DFT results

tetragonal PtCuAgF₆ (P4₂nm, #102) / r2SCAN shifted to the HSE06 gap / refractive index at 589 nm (E ⊥ c): 2.90 / n (E ∥ c, λ = 589 nm): 2.39
monoclinic VSr₂BaF₈ (P2/m, #10) / r2SCAN+U / stiffness coefficient c46: 1.6 GPa
rhombohedral NpPrO₄ (R3̄m, #166) / DFT-r2SCAN / Np local moment (4f moments not included): 1.82 μ_B
monoclinic Bi₃SnK₅ (P2₁/c, #14) / r2SCAN+rVV10 / occupied Bi 6s band center relative to the valence band maximum: -10.02 eV / Bi 6p orbital occupancy per atom: 4.2 / occupied Bi 6p band center relative to the valence band maximum: -1.10 eV